First-principles data

Formula  Case  Method  Remark  ΔE_ads (negative means binding) [eV]
W(CO)6 on CH3-passivated amorphous SiO2 with 4.1 Si-bound CH3 groups per square nanometre  undissociated, 0.69 molecules/nm²  ωB97M-V//r2SCAN+rVV10  not checked against measurements; one small patch, and a learned potential made the glass  -0.60